Calculated properties

compound; symmetry; system; theory; remark; minimum C-C bond distance at the defect site [Å]; average distance between the defect B atom and 3 neighboring C atoms [Å]
4H-SiC; P63mc; B on Si's site next to C on Si's site, 4H polytype, charge +1, C1 symmetry; HSE06 at r2SCAN's lattice; "the structure may be metastable in r2SCAN; the structure changed as it relaxed; further local modes may be missing"; 1.479; 1.630